Computed values

Compound & Symmetry & System & Theory & Remark & Result \\
\hline
O6PbSrTi2 & Amm2 & - & HSEsol & - & volume 11.9 Å³/atom \\
MgNa2S4Sn & P2/m & - & r2SCAN+rVV10 & - & lowest optical vibration 98 cm⁻¹; highest vibration at Γ, with the longitudinal shift 372 cm⁻¹ \\
Sr3Ga4O9 & Cmm2 & (131) surface & DFT-r2SCAN & may be polar & surface energy 1.14 J/m2 \\
Ge2Ir2U & P4/nmm & - & DFT-r2SCAN & - & density 14.21 g/cm³; energy above competing phases -15 meV/atom; cohesive energy 6.14 eV/atom; states at Fermi level 0.65 per eV per atom \\
Cd6Mg5 & Cmmm & (111) surface plane & DFT-r2SCAN & - & surface energy 0.60 J/m2 \\
MgFeAl6Si2O12(BO3)2 & Pmc21 & - & r2SCAN+U & - & net magnetic moment 0.00 μB/atom \\
ZnSb2F8 & C2/m & - & r2SCAN+rVV10 & - & density 4.93 g/cm³; energy above competing phases 24 meV/atom; cohesive energy 3.82 eV/atom \\
BaP2Rh5 & Immm & - & DFT-r2SCAN & - & formation energy -0.73 eV/atom \\